DFT results

When Tb₂AuAl₆Si₄ (R-3m) is calculated with DFT-r2SCAN, the colour CIELAB (L*) is 75, the colour CIELAB (a*) is 2, the colour CIELAB (b*) is 2 and the colour CIELAB (C*) is 3. We ran DFT-r2SCAN on Ni₂Zn₂Al (Imma) and found that its colour CIELAB (L*) is 75, its colour CIELAB (a*) is 3, its colour CIELAB (b*) is 11 and its colour CIELAB (C*) is 11. We ran r2SCAN+rVV10 on Ba₃ZnGa (Cmcm) and found that its colour CIELAB (L*) is 83, its colour CIELAB (a*) is -4, its colour CIELAB (b*) is 2 and its colour CIELAB (C*) is 5. When TaNiCu2 (Pmmn) is calculated with DFT-r2SCAN, the colour CIELAB (L*) is 78, the colour CIELAB (a*) is -3, the colour CIELAB (b*) is 1 and the colour CIELAB (C*) is 3. When Mg₂Ni₅ZnB₂ (P4/mbm) is calculated with DFT-r2SCAN, the colour CIELAB (L*) is 81, the colour CIELAB (a*) is -4, the colour CIELAB (b*) is 9 and the colour CIELAB (C*) is 10. When Sr₂GeSi₂ (C2/m) is calculated with DFT-r2SCAN, the colour CIELAB (L*) is 70, the colour CIELAB (a*) is -1, the colour CIELAB (b*) is -1 and the colour CIELAB (C*) is 1. We ran DFT-r2SCAN on ScRh₇ (Fm-3m) and found that its colour CIELAB (L*) is 91, its colour CIELAB (a*) is -1, its colour CIELAB (b*) is 7 and its colour CIELAB (C*) is 7. We ran DFT-r2SCAN on RhPt8 (I4/mmm) and found that its colour CIELAB (L*) is 89, its colour CIELAB (a*) is -1, its colour CIELAB (b*) is 4 and its colour CIELAB (C*) is 4. We ran DFT-r2SCAN on ScNi₈ (I4/mmm) and found that its colour CIELAB (L*) is 82, its colour CIELAB (a*) is -1, its colour CIELAB (b*) is 3 and its colour CIELAB (C*) is 3. We ran r2SCAN+rVV10 on Nb₂NiSe₄S₂ (C2/m) and found that its colour CIELAB (L*) is 68, its colour CIELAB (a*) is 0.00, its colour CIELAB (b*) is 3 and its colour CIELAB (C*) is 3. When HfTiCu (P4/mmm) is calculated with DFT-r2SCAN, the colour CIELAB (L*) is 82, the colour CIELAB (a*) is 0.00, the colour CIELAB (b*) is 0.00 and the colour CIELAB (C*) is 1. When ScAu₅ (C2/m) is calculated with DFT-r2SCAN, the colour CIELAB (L*) is 75, the colour CIELAB (a*) is 10, the colour CIELAB (b*) is 3 and the colour CIELAB (C*) is 10. When La₅In₂Si (Pbam) is calculated with DFT-r2SCAN, the colour CIELAB (L*) is 79, the colour CIELAB (a*) is 0.00, the colour CIELAB (b*) is 3 and the colour CIELAB (C*) is 3. When BiZnF₆ (R-3) is calculated with DFT-r2SCAN, the colour CIELAB (L*) is 54, the colour CIELAB (a*) is -25, the colour CIELAB (b*) is 53 and the colour CIELAB (C*) is 59. When TaNb₂Rh₃ (P4/mmm) is calculated with DFT-r2SCAN, the colour CIELAB (L*) is 83, the colour CIELAB (a*) is -2, the colour CIELAB (b*) is 1 and the colour CIELAB (C*) is 3. When La₄YSc₃Se₈ (R-3m) is calculated with DFT-r2SCAN, the colour CIELAB (L*) is 61, the colour CIELAB (a*) is 12, the colour CIELAB (b*) is 33 and the colour CIELAB (C*) is 35.